At the r2SCAN level, SnPt₅P (P4/mmm) shows a resistivity times mean free path along worst axis of 19.9 ×10⁻¹⁶ Ω m².

At the r2SCAN level, the Mössbauer hyperfine parameters of 119Sn in SnAlMg₂ (I4/mmm) shows an isomer shift against CaSnO3 or SnO2 (Sn) of 2.15 mm/s, a quadrupole splitting (Sn) of 0.27 mm/s, a field gradient Vzz (Sn) of -3.20 ×10²¹ V/m² and a field gradient's asymmetry (Sn) of 0.00.

At the r2SCAN level, SnNiCa (Pnma) shows a mean interband ε2 from 800 to 2500 nm of 29.

At the r2SCAN level, ZrPtGa5 (P4/mmm) shows a states at the Fermi level per eV per atom of its element (Zr 4d) of 0.68, a states at the Fermi level per eV per atom of its element (Pt 5d) of 0.17, a states at the Fermi level per eV per atom of its element (Ga 4s) of 0.097 and a states at the Fermi level per eV per atom of its element (Ga 4p) of 0.22.